First-principles data

We ran r²SCAN+rVV10 on bis(cyclopentadienyl)dihydridomolybdenum adsorbed on bare C54-TiSi2(001) (1.57 nm² cell) (remark: the adsorbed molecule has a nearly broken bond; the slab has a lower form) and found that its shortest Mo–Si distance between the molecule and the surface (Mo in the molecule, Si in the surface) is 2.49 Å, its shortest H–Ti distance between the molecule and the surface (H in the molecule, Ti in the surface) is 1.98 Å, its shortest C–Ti distance between the molecule and the surface (C in the molecule, Ti in the surface) is 2.58 Å, its maximum relative elongation of the molecule's Mo–C bonds on adsorption is 81 % and its Bader charge of the adsorbate is -0.94 e.